formula & system & functional & remark & result \\
\hline
Σ7 (321)[-111] symmetric tilt grain boundary in rock-salt TiN & - & PBEsol + Landauer transport & the same calculation in r2SCAN missed its lab check on pure metals' clean boundaries & area-specific resistance 1.04 fΩ m²; average reflection probability R 57.0 %; conductance per area from the Landauer formula 0.5492 ×10¹⁵ S/m² \\
Σ37 (610)[001] symmetric tilt grain boundary in bcc Mo & - & LAK + Landauer transport & the same calculation in r2SCAN missed its lab check & area-specific resistance 0.538 fΩ m²; average reflection probability R 39.1 %; conductance per area from the Landauer formula 0.7272 ×10¹⁵ S/m² \\
Σ3 (110)/(114)[1-10] asymmetric tilt grain boundary in fluorite NiSi2 & - & LAK + Landauer transport & the same calculation in r2SCAN missed its lab check on pure metals' clean boundaries & area-specific resistance 3.79 fΩ m²; electron reflection coefficient R (mean), (110) side incidence 66.4 %; electron reflection coefficient R (mean), (114) side incidence 65.9 %; conductance per area from the Landauer formula 0.1747 ×10¹⁵ S/m² \\
CsCl-type RhAl(110) / NaCl-type TaN(111) (7 atomic planes, N-terminated) / CsCl-type RhAl(110) junction & bottom layer first, near-coincidence cell with 8, 12 and 8 surface unit cells, strain no more than 2.9%, twist angles between neighbouring crystals' close-packed directions θ$_1$ = 7°, θ$_2$ = 7° & PBEsol + Landauer transport & the same calculation in r2SCAN missed its lab check on sharp joins of pure metals; an idealized interface; a layer is distorted or partly rebuilt & area-specific resistance 13.4 fΩ m²; average reflection probability R 84.4 %; conductance per area from the Landauer formula 0.06322 ×10¹⁵ S/m² \\
the Σ17 (410)[001] symmetric tilt grain boundary in rock-salt HfN & - & r2SCAN + Landauer transport & this method missed its lab check on pure metals' clean boundaries; may not be converged & area-specific resistance 1.61 fΩ m²; average reflection probability R 63.8 %; conductance per area from the Landauer formula 0.3950 ×10¹⁵ S/m² \\
hcp Ru(0001) / 7.2 N atoms per nm² / CsCl-type RuAl(110) junction & layers bottom-up, 15:8 surface cells, max. strain 2%, close-packed directions parallel & LAK + Landauer transport & the same calculation in r2SCAN missed its lab check on sharp joins of pure metals; an idealized interface; a lower structure may exist & area-specific resistance 1.77 fΩ m²; average probability that an electron coming from the lower Ru is reflected 75.5 %; mean interface reflection probability for electrons from the upper RuAl 69.5 %; conductance per area from the Landauer formula 0.4094 ×10¹⁵ S/m² \\
fcc iridium(111) electrodes sandwiching roughly 20 Å of melt-quenched TaN & lowest-energy configuration among 3 small samples, ordered bottom → top, parallel close-packed directions, leads aligned to each other & LAK + Landauer transport & the same calculation in r2SCAN missed its lab check on sharp joins of pure metals; a learned potential made the glass & area-specific resistance 9.96 fΩ m²; average reflection probability R 94.9 %; conductance per area from the Landauer formula 0.09527 ×10¹⁵ S/m² \\
55.9° [110] (-1 1 11)/(-7 7 5) asymmetric tilt grain boundary in CsCl-type NiAl & - & PBEsol + Landauer transport & the same calculation in r2SCAN missed its lab check on pure metals' clean boundaries; a form of nearly equal energy has another resistance & area-specific resistance 0.735 fΩ m²; electron reflection coefficient R (mean), (-1 1 11) side incidence 40.8 %; electron reflection coefficient R (mean), (-7 7 5) side incidence 45.4 %; conductance per area from the Landauer formula 0.5871 ×10¹⁵ S/m² \\
Σ35 (513)[11-2] symmetric tilt grain boundary in L12 Al3Sc & - & LAK + Landauer transport & the same calculation in r2SCAN missed its lab check on pure metals' clean boundaries & area-specific resistance 2.02 fΩ m²; average reflection probability R 53.5 %; conductance per area from the Landauer formula 0.2651 ×10¹⁵ S/m² \\
the Σ77 (645)[11-2] symmetric tilt grain boundary in fcc Al & - & LAK + Landauer transport & the same calculation in r2SCAN missed its lab check & area-specific resistance 0.362 fΩ m²; average reflection probability R 33.2 %; conductance per area from the Landauer formula 0.9149 ×10¹⁵ S/m² \\
Σ3 (44-5)/(-2-27)[1-10] asymmetric tilt interface of CsCl-structured IrAl & - & LAK + Landauer transport & the same calculation in r2SCAN missed its lab check on pure metals' clean boundaries; may not be converged & area-specific resistance 12.9 fΩ m²; electron reflection coefficient R (mean), (44-5) side incidence 78.4 %; electron reflection coefficient R (mean), (-2-27) side incidence 78.5 %; conductance per area from the Landauer formula 0.06096 ×10¹⁵ S/m² \\
fcc iridium(111) electrodes sandwiching roughly 10 Å of melt-quenched Ti$_2$ON & lowest-energy configuration among 3 small samples, ordered bottom → top, parallel close-packed directions, leads aligned to each other & r2SCAN + Landauer transport & this method missed its lab check on sharp joins of pure metals; a learned potential made the glass & area-specific resistance 6.98 fΩ m²; average reflection probability R 93.0 %; conductance per area from the Landauer formula 0.1332 ×10¹⁵ S/m² \\